Task: estimate the PBEsol+DMFT result for TiS3 in Cmcm.
Answer: largest lasting moment of a d shell in the paramagnet 0.036 μB and largest instantaneous moment of a d shell 1.485 μB